Calculated properties

| Compound | System | Method | Remark | Average F–Zr ICOHP of added F bonded to 2 Zr [eV] | Mean ICOBI per F–Zr bond, added F with 2 Zr neighbours |
|---|---|---|---|---|---|
| F-covered ZrN(100) at a coverage of 28.6 F atoms/nm², starting from the clean surface | A = 0.84 nm² per surface cell | r2SCAN+rVV10 | a rebuilt layer, which a real surface needn't reach; from a provisional projection; its electronic state is in doubt; the slab may be too thin | -3.72 | 0.41 |